First-principles data

GGA-PBEsol gives CaZnSn in P4/nmm a bulk modulus of 49 GPa. GGA-PBEsol predicts that cadmium oxide in I4/m (+3.6% axial strain in the [100] direction) has an energy relative to the unstrained cell of 3.947 meV/atom and a uniaxial stress, positive in tension of 2.042 GPa.